First-principles data

1. CLi$_2$N$_2$ [I4/mmm, tetragonal]: r2SCAN+rVV10 ΔE$_f$ -0.8 eV atom⁻¹
2. F$_6$GeTl$_2$ [P$\bar{3}$m1, trigonal]: hybrid DFT (HSE06) theoretical E$_g$ 6.2 eV